Simulation summary

Crystal	Space group	Case	Method	Cleavage energy [J/m²]
3R-MoSSe	R3m	sheet, 2 layers	PBE+D3(BJ)	0.6
TaSeTe	R3m	sheet, 1 layer	PBE+D3(BJ)	0.6
PdTa2S6	C2/m, monoclinic	two-dimensional crystal, 1 layer	PBE+D3(BJ)	0.5
GaS	R-3m, rhombohedral	two-dimensional crystal, 2 layers	PET-MAD-S 1.6+D3(BJ) (machine-learned potential)	0.3